First-principles data

compound; case; functional; remark; Mg 2p3/2 binding energy (referenced to the vacuum level of the adsorbate-free surface, calibrated to one measured line) [eV]
clean MgO(100) surface; "surface Mg atom (bonded to 5 O, and to O of the adsorbate; 0.1 Å above the adsorbate-free surface's top heavy atom; one of 2 alike) beside reacted HCOOH (split into CHO2 (on Mg) and H (on O)), areal coverage of 0.71 per square nanometer"; r2SCAN ΔSCF on r2SCAN+rVV10 geometries; "its calibration, in a metal, may not carry over; other products may be lower"; 53.84